Simulation summary

monoclinic hafnium oxide (P21/c, #14), O-site S (S(O)), on the O site with 3 Hf neighbours at a mean 2.08 Å, net spin 0 μB at charge +8 and 1 μB at charge +7 by r2SCAN (remark: it has rearranged away from the named sites; the same atoms are lower as another defect; one charge is never the lowest (negative U); an unsure charge correction; the carrier changes its orbital on the way; one vibration describes it poorly; the host also self-traps holes; such barriers missed their lab check, and real ones can be far lower) => classical barrier to hole trapping by the defect in charge state +7, from configuration-coordinate curves 0.86 eV
wurtzite gallium nitride, B–vacancy defect pair (B(Ga)–Vac(Ga)), net spin 1 μB at charge +2 and 0 μB at charge +1, in a metastable form at charge +1 by DD-r2SCAN (remark: the same atoms are lower as another defect; the spin is unsure; may be a broken-symmetry spin state; from an extrapolated curve; such barriers missed their lab check, and real ones can be far lower) => ΔE_b for electron capture, q = +2 (classical, from potential energy curves along the configuration coordinate) 1.93 eV
beta-silicon nitride (P63/m, #176), Si-site Bi (Bi(Si)), net spin 0 μB at charge +1 and 1 μB at charge 0 by DD-r2SCAN (remark: one charge is never the lowest (negative U); such barriers missed their lab check, and real ones can be far lower) => classical barrier to hole trapping by the defect in charge state 0, from configuration-coordinate curves 1.06 eV, Marcus barrier for hole capture in charge state 0 0.82 eV
quartz (silica) (P3221, #154), O vacancy defect (Vac(O)), net spin 1 μB at charge +1 and 0 μB at charge 0, in a metastable form at charge 0 by HSE06 (remark: one charge is never the lowest (negative U); from an extrapolated curve; such barriers missed their lab check, and real ones can be far lower) => classical barrier to hole trapping by the defect in charge state 0, from configuration-coordinate curves 2.06 eV